Computed values

compound, space group, case, expt., method, remark, result
MoAs2, C2/m, "+1.6% biaxial strain in the (001) plane, other dimensions held", -, DFT (PBEsol), -, density of states within about 0.2 eV of the Fermi energy 0.387 states/eV per atom; strain-induced change in total energy 9.212 meV atom⁻¹; mean in-plane normal stress in the tension-positive convention 5.299 GPa
TiMoCu, P4/nmm, +1.5% biaxial strain in the (100) plane, -, AM05, -, density of states within about 0.2 eV of the Fermi energy 0.550 states/eV per atom
CaGaSi, "Pmmm, #47", on the lattice of SrGaSi, "unstrained CaGaSi (phase not stated): band gap 0 eV (a metal, no gap)", HSE12+SOC, -, calculated electronic band gap 0.00 eV
AgInSe₂O₈, "C2/m, #12", -, -, r2SCAN meta-GGA, -, ΔHf -0.90 eV/atom
CsNaCaH₄, "I4mm, #107", -, -, r2SCAN meta-GGA, doubtful: it relaxed to a cell whose proportions differ from the given one's by over 8%, ΔHf -0.34 eV/atom
In₃Al₂AsSb₄, "R3m, #160", -, -, PET-OMAD-S (machine-learned potential), -, elastic stiffness c44 20.09 GPa; VRH Poisson's ratio 0.290; Vickers hardness (empirical model) 3.421 GPa; longitudinal sound speed in the polycrystalline material 3.858 km/s; isotropic aggregate VS 2.099 km/s; elastic Debye temperature θD 221.9 K
Ti2Pt2GeSi, P-4m2, -, -, PET-OMAD-S (machine-learned potential), -, wavenumber of the lowest-lying optical phonon at the Brillouin zone centre (negative if imaginary) 105.0 1/cm
Hf₃TaP, "Pm-3m, #221", -, -, HSE06 hybrid DFT, -, incompressibility 138 GPa
La₂SeF₂Cl₂, "R-3m, #166", -, -, DD-r²SCANH+SOC, -, calculated min. direct gap 4.533 eV
ScZn₂SbO₆, "R3, #146", +2.4% uniaxial strain along [0001], -, r2SCAN meta-GGA, -, avg. transverse strain εT -0.597 %
Sn₃PtS₆Se₂, "P3m1, #156", -2.4% uniaxial strain along [11-20], -, r²SCAN+D3(BJ), -, avg. transverse strain εT 0.694 %
SrAl₂S₄, "Cccm, #66", on the lattice of SrAl2Se4, -, DFT (PBEsol), -, calculated min. direct gap 3.357 eV
RbBa₂TaO₅, "Immm, #71", -, -, DFT (PBEsol), doubtful, directional harmonic mean hole mass ⟨1/mh*⟩⁻¹ 2.779 mₑ
Ag₂ICl, "P4/mmm, #123", -, -, DFT (PBEsol), doubtful: the cell and its end members may not have kept one structure, AgCl–AgI mixing energy (Fm-3m endmembers as reference) 20.93 meV atom⁻¹
ZrCu4ZnAl2, P4/mmm, -, -, DFT (PBEsol), -, wavenumber of the lowest-lying optical phonon at the Brillouin zone centre (negative if imaginary) 61.86 1/cm
MnPt₅, "Cmmm, #65", +1% biaxial strain in the (010) plane, -, PET-OMat-S (machine-learned potential), -, strain-induced change in total energy 1.963 meV atom⁻¹; mean in-plane normal stress in the tension-positive convention 1.977 GPa